## orthorhombic Pca2_1 HfO2 doped with Si on 3.12% of the cation sites, with uncompensated vacancies on 1.56% of the O sites, at zero stress, single quasirandom Hf31SiO63 supercell without domain walls, tensor axes: 1 long axis, 3 along P (P = 0 in fluorite)
LDA results
remark: not checked against measurements
elastic stiffness C11: 408 GPa
elastic stiffness C22: 410 GPa
elastic stiffness C33: 389 GPa
elastic stiffness C23: 143 GPa
elastic stiffness C13: 131 GPa
elastic stiffness C12: 168 GPa

## clean (100) surface of silicon with p(2×2) ordering of buckled dimers, O atom (bonded to C and Ti; one of 2 alike) of intact adsorbed Ti(OMe)4, adsorbed at a surface density of 0.85 × 10¹⁴ per cm²
r2SCAN+rVV10 results
d(O–C): 1.40 Å
d(O–Ti): 1.78 Å
vertical offset Δz from the highest non-H atom of the pre-adsorption surface: 3.0 Å

## aluminum nitride, substitutional niobium impurity at the aluminum site
r2SCAN results
remark: the spin is unsure
m_loc(Nb), q = -1, PAW-sphere projection: 1.64 Bohr magnetons

## palladium(II) fluoride (Pbca)
rev-vdW-DF2 results
remark: open d shells are described poorly without a U
energy change on transforming this structure into a P42/mnm polymorph: 0.005 eV per atom

## near-interface O vacancy in Al2O3/Al0.25Ga0.75N(0001), amorphous Al2O3 side of interface 1, 0.8 Å in, Al0.25Ga0.75N Ga face (0001), bonded to 2 Al + 1 Ga
r2SCAN results
remark: one site in one model; a metastable level in HSE06; a nearby site is lower; a lower state of another sort isn't counted; a lower structure may be missing; the same calculation in HSE06 missed its lab check
thermodynamic charge transition level ε(+2/+1) referenced to the Al0.25Ga0.75N valence band maximum: 1.76 eV

## solution-phase exchange [Sb(OH)4]⁻ + C2H5NO2 ⇄ [Sb(C2H4NO2)(OH)3]⁻ + H2O (solvent: water), ligand, in any protonation state: glycinate
r2SCAN-D4/SMD//B3LYP-D4 with no outer waters results
remark: not checked against measurements, and ωB97M-V/SMD's mean absolute error on binding constants is 8.1 log units
log10 equilibrium constant (25 °C): 3.7

## amorphous Si3N4 with 4.3 NH2 and 4.3 NH per nm², benzotriazole adsorbed, 1.16 nm² cell
r2SCAN+rVV10 results
remark: one patch of a glass that a learned potential made; the slab has a lower form
closest H···N contact, H of the molecule to N of the surface: 1.96 Å
closest N···H contact, N of the molecule to H of the surface: 2.17 Å
total Bader charge of the adsorbed molecule: -0.03 e

## (0001)-oriented tantalum nitride surface (P-6m2), WC structure, slab thickness 17.3 Å, relaxed in a 1×1 cell, interlayer spacing 1.44 Å at the cut, Ta and N terminations on opposite surfaces
r2SCAN results
remark: r2SCAN probably overstates the clean faces' magnetism
workfunction (on the side cut with Ta outermost): 5.2 eV
workfunction (on the side cut with N outermost): 6.4 eV